Calculated properties

[RPBE on rescaled r2SCAN geometries] Cu [Fm-3m], Mg-P pair (Mg on Cu's site and P on Cu's site), 108-site supercell (remark: not checked against measurements; only an order of magnitude, with no vibrational entropy): equilibrium log₁₀[c_pair/(c1 c2)] in dilute solution at 100 °C (c1 and c2 for unpaired atoms, all concentrations per host atom) = 2.1, equilibrium log₁₀[c_pair/(c1 c2)] in dilute solution at 400 °C (c1 and c2 for unpaired atoms, all concentrations per host atom) = 1.8
[PBEsol on rescaled r2SCAN geometries] Ru [#194], Cu-O pair (Cu on Ru's site and interstitial O), supercell with 96 lattice sites (remark: not checked against measurements; the interaction reaches far, so further shells and periodic images may matter; only an order of magnitude, with no vibrational entropy): equilibrium log₁₀[c_pair/(c1 c2)] in dilute solution at 100 °C (c1 and c2 for unpaired atoms, all concentrations per host atom) = 7.3, equilibrium log₁₀[c_pair/(c1 c2)] in dilute solution at 400 °C (c1 and c2 for unpaired atoms, all concentrations per host atom) = 4.0
[r2SCAN] Mo [#229], Ta-O pair (Ta on Mo's site and interstitial O), supercell with 108 lattice sites (remark: not checked against measurements; only an order of magnitude, with no vibrational entropy): equilibrium log₁₀[c_pair/(c1 c2)] in dilute solution at 100 °C (c1 and c2 for unpaired atoms, all concentrations per host atom) = 4.5, equilibrium log₁₀[c_pair/(c1 c2)] in dilute solution at 400 °C (c1 and c2 for unpaired atoms, all concentrations per host atom) = 2.8